DFT results

PBEsol run on (1̄03) TB in monoclinic HfO₂ (remark: from thin grains and few k-points, so it can be tenths of an eV off; the two grains' band edges are offset, which narrows the gap; a lower structure may exist; may depend on the cell's size) finished: highest occupied level vs. bulk VBM = 0.16 eV, lowest empty level relative to the bottom of the bulk conduction band = -0.05 eV